Simulation summary

r²SCAN predicts that the (001) surface of MgCr2Se4 (C2/m) has a surface energy of 0.41 J/m2.

r²SCAN predicts that the (100) surface of Tl2HfTe3 (P21/m) has a surface energy of 0.13 J/m2.

r²SCAN predicts that a (111̄)-oriented Ag₂GeS₃ surface (No. 9) has a surface energy of 0.35 J/m2.

r²SCAN gives the (001) surface of Ca2Pt7HgP3 (I-4m2) a surface energy of 1.08 J/m2.

r²SCAN gives the (112) face of BaLa₂ZnO₅ (barium lanthanum zinc oxide) (No. 140) (remark: may be polar) a surface energy of 1.35 J/m2.

r²SCAN predicts that the (101̄0) face of PaPt₃ intermetallic (No. 194) has a surface energy of 1.61 J/m2.

r²SCAN+rVV10 gives a (112̄0)-oriented InSbTe₃ surface (No. 160) a surface energy of 0.43 J/m2.

r²SCAN gives a (111̄)-oriented GaLiGe₂Te₆ surface (No. 9) a surface energy of 0.15 J/m2.

r²SCAN predicts that the (112) face of SrGa₂Al₂ intermetallic (No. 139) has a surface energy of 0.76 J/m2.

r²SCAN predicts that the (011̄5) face of Zr₅In₂C₃ (zirconium indium carbide) (No. 166) has a surface energy of 1.92 J/m2.

r²SCAN+rVV10 predicts that the (114) surface of TaW3 (Immm) has a surface energy of 4.07 J/m2.

r²SCAN+rVV10 predicts that the (110) surface of TlSn3Te4 (Cmmm) has a surface energy of 0.37 J/m2.

r²SCAN predicts that the (021) surface of TiWRe (Cmcm) has a surface energy of 3.51 J/m2.

r²SCAN gives the (101̄1) face of SrAlGe (strontium aluminum germanide) (No. 187) a surface energy of 0.65 J/m2.

r²SCAN gives the (001) face of Cs₂TeO₄ (cesium tellurate) (No. 62) a surface energy of 0.20 J/m2.

r²SCAN predicts that the (0001) face of Li₄Sn₃O₈ (lithium tin oxide) (No. 166) has a surface energy of 0.62 J/m2.